1. one HCl molecule on free-standing monolayer h-BN with a four-atom hole (one N and its three neighbours) whose 6 rim atoms are replaced by O: r²SCAN+rVV10 (remark: r2SCAN+rVV10 missed its lab check on the few such cases measured) energy relative to the free gas (at the transition state for passing through) 1.59 eV, adsorption energy (in its physisorption well, negative if bound) -0.390 eV, barrier to pass through the sheet from its physisorption well 1.98 eV
2. single CH<sub>4</sub> molecule on freestanding graphene with a pore formed by removing one six-carbon ring and substituting N for the 6 edge atoms: HSE06-D3(BJ) on r²SCAN+rVV10 geometries (remark: r2SCAN+rVV10 missed its lab check on the few such cases measured; one such state, which may not be the lowest) energy relative to the free gas (dissociated and chemisorbed) -0.60 eV